Calculations on the clean p(2×2)-reconstructed Si(100) surface with asymmetric (buckled) dimers after uptake of 6.8 HBr/nm² (1.18 nm² cell) with r2SCAN+rVV10 (remark: a rebuilt layer, which a real surface needn't reach; from a provisional projection) yield an average back-bond ICOHP to Si before surface modification (bonds that stay intact, surface Si that receives 1 added H) of -5.35 eV and a final-state average ICOHP of the unbroken back bonds to Si of surface Si atoms having 1 added H neighbours of -5.47 eV.